Computed values

ordered Ga0.5Al0.5F3 [R-3, No. 148], titanium at the aluminum position, in the growth that favours it most | r²SCAN with HSE06 band edges | E_form (EF at midgap): -0.94 eV
MgMnB4 [Pbam] | r²SCAN + spin-orbit coupling | μ_orb of Mn (spins ∥ a): -0.005 μ_B
intermetallic Pd6Au2Zn [C2/m, No. 12] | r2SCAN meta-GGA | principal EFG component Vzz at the Au site: -1.49 ×10²¹ V/m² | ηQ(Au): 0.84 | Au quadrupolar coupling constant CQ (absolute value): 19.7 MHz | highest zero-field quadrupole resonance frequency of the Au nuclei: 11.0 MHz
Ba2NdSbO6 [R-3, No. 148], tungsten at the antimony position, in the growth that favours it most | r²SCAN with HSE06 band edges (remark: further charges may be stable) | defect formation energy at the valence band maximum (q = +1): -3.18 eV | defect formation energy at the valence band maximum (q = 0): 1.03 eV | defect formation energy at the valence band maximum (q = -1): 5.70 eV
glassy La40O60, carbon at the lanthanum position, mean over sites, Fermi level at the valence band's top, against graphite and double hcp La | r2SCAN meta-GGA (remark: the same calculation in HSE06 failed its lab check; a learned potential made the glass) | defect formation energy (q = +1): 3.61 eV | defect formation energy (q = 0): 6.94 eV | defect formation energy (q = -1): 8.79 eV
barium lanthanum oxide (BaLa2O4) [Fd-3m, No. 227], barium on the lanthanum site | r²SCAN with HSE06 band edges (remark: further charges may be stable) | (0/−) defect level above the top of the valence band: 0.82 eV | (0/−) defect level below the bottom of the conduction band: 4.01 eV
α-V2O5 [Pmmn, No. 59] | r²SCAN0 | heat of formation: -2.46 eV atom⁻¹ [measured: formation enthalpy -370.6 kcal/mol (298.15 K)]
magnesium plutonium sulfide (MgPuS2) [P-3m1, No. 164] | r2SCAN meta-GGA | P(EF): -34 %